DFT results

At the DFT (r2SCAN) level, Ta5Ni4P4 (I4/m) shows an elongation of the equilibrium shape of 1.03, a flatness of the equilibrium shape of 1, a share of the equilibrium shape on its main form of face of 24 %, a mean surface energy of the equilibrium shape of 2.21 J/m², a formation energy of a 5 nm particle of -0.615 eV per atom and a sphericity of the equilibrium shape of 0.96.